Simulation summary

BaAg2O2 in I41/amd, Eu on Ag's site
functional: HSE06
remark: further charges may be stable
charge-state transition level (2+/+) referenced to the VBM: 1.46 eV
charge-state transition level (2+/+) under the CBM: 1.60 eV
charge-state transition level (+/0) referenced to the VBM: 3.00 eV
charge-state transition level (+/0) under the CBM: 0.06 eV

orthorhombic HfTi₂N (100) in Cmmm, orthorhombic, HfTi₂N termination above HfTi₂N
functional: r2SCAN
surface energy σ: 2.06 J/m2

hexagonal Bi₂Si₃O₉ in P6₃/m, hexagonal, substitutional Sn impurity at the Bi site (Sn_Bi), in the growth limit that most favours this defect
functional: r2SCAN with HSE06 band edges
defect formation energy at mid-gap: 1.49 eV

cubic YSc₃O₆ (111) in Ia-3, cubic, 3 O termination above 6 O
functional: r2SCAN
surface energy σ: 1.08 J/m2

tetragonal Ti₂Pt₂AlSb (001) in I-42d, tetragonal, a half-occupied layer of Pt termination above Ti₂AlSb
functional: r2SCAN
Pt surface-atom displacement along the outward normal, referenced to the slab center: -0.33 Å

hexagonal SrLaGa₄ (10-10) in P6/mmm, hexagonal, SrLa termination above 2 Ga and, on the other side, 2 Ga termination above 2 Ga
functional: r2SCAN
average surface energy: 1.24 J/m2
mean direction-averaged surface stress (tensile positive): 0.5 N/m

Nb2Te in P4/nmm, (001) surface, ending in Te over Nb
functional: r2SCAN+rVV10
WF: 3.92 eV

α-Al₂O₃ in R-3c, rhombohedral, N–Y defect pair (N_O–Y_Al)
functional: HSE06
remark: the host may rearrange around N_O–Y_Al(+3)
charge-state transition level (3+/+) referenced to the VBM: 1.11 eV
charge-state transition level (3+/+) under the CBM: 7.00 eV

tetragonal Fe₄Ga in I4/m, tetragonal, Fe vacancy (V_Fe) diffusion, path: the easiest that leads in all three directions
functional: r2SCAN on a learned potential's paths
3D migration barrier: 0.82 eV

GaP₀.₈₉₃As₀.₁₀₇ in P6₃mc, hexagonal, random mixed crystal
functional: r2SCAN
ΔE_mix: 2.3 meV atom⁻¹
interaction parameter Ω: 0.049 eV per shared site
D_calc: 4.27 g/cc
excess volume relative to Vegard's law: -0.1 %

half-Heusler TiCoSb in F-43m, cubic, substitutional As impurity at the Sb site (As_Sb), in the growth limit that most favours this defect
functional: r2SCAN with HSE06 band edges
defect formation energy at mid-gap: 0.22 eV

orthorhombic BiMoO₄ in Cmcm, orthorhombic
functional: r2SCAN+U
Js: 0.14 T
degree of spin polarisation at the Fermi energy: 100 %